When the reaction CH3O3S* + H2 → MeSO3H + H* at a full inhibitor layer of methanesulfonic acid (bound by MeSO3H + OH* → CH3SO3* + H2O; 0.7 per nm²) on methyl-terminated amorphous SiO2 with residual OH (2.8 Si-CH3 and 1.4 OH per nm²), a model of SiOCH (1.45 nm² of surface per supercell) is calculated with optB88-vdW//r2SCAN+rVV10 (remark: r2SCAN+rVV10 missed its lab check on layers' densities and losses; one patch of a glass that a learned potential made; the slab may have a lower form), the activation barrier (from the adsorbed state) is 1.81 eV, the transition-state energy (relative to the separated reactants) is 1.67 eV, the reaction energy (from the separated reactants to the adsorbed products) is 0.72 eV, the reaction energy (from the separated reactants to the separated products) is 1.35 eV and the desorption energy of the gaseous product is 0.63 eV.
When the reaction H* + H* → H2(g) (recombinative desorption) with one atom from each of two neighbouring top atoms that aren't dimerised (SiH-H and SiH-H) on strained Si(001)-2x1:H (−3.0% in-plane, negative for compression) (slab model with a 2.22 nm² lateral cell) is calculated with ωB97M-V//r2SCAN+rVV10 with a CCSD(T) cluster correction (remark: r2SCAN+rVV10 missed its lab check on barriers; a lower path may exist), the activation barrier is 2.97 eV and the reverse barrier (from the adsorbed products) is 2.82 eV.